First-principles data

α-cristobalite SiO2(101) with 4.9 single silanols per nm², Sb atom (in C2H5OSb; bonded to O, and to O of the surface) of the adsorbed product of the step O-Sb(OEt)2* + H → O-Sb(OEt)* + EtOH (earlier: Sb(OEt)3 binds at O-H and loses OEt as EtOH), coverage 0.61 per nm²
functional: PBEsol ΔSCF on r2SCAN+rVV10 geometries
remark: its lab check passed, but had no case like this; its calibration, in a metal, may not carry over; the product may have lower forms; less sure, as electrons probably drifted into a level that the hole pulls down; about the mean of a spin-split line
core-level Sb 3d5/2 binding energy (from the vacuum level of the adsorbate-free surface, calibrated to one measured line): 535.55 eV

hydroxylated m-HfO2(-111) slab with 2.3 singly coordinated and 2.3 bridge-bonded OH groups per nm² of surface, Sb atom (in C4H12N2Sb; bonded to 2 N, and to O of the surface) of the adsorbed product of the step O-H* + Sb(NMe2)3 → O-Sb(NMe2)2* + HNMe2, adsorbed at an areal density of 0.76/nm²
functional: r2SCAN ΔSCF on r2SCAN+rVV10 geometries
remark: its lab check passed, but had no case like this; its calibration, in a metal, may not carry over; the product may have lower forms; less sure, as electrons probably drifted into a level that the hole pulls down
core-level Sb 3d5/2 binding energy (from the vacuum level of the adsorbate-free surface, calibrated to one measured line): 535.24 eV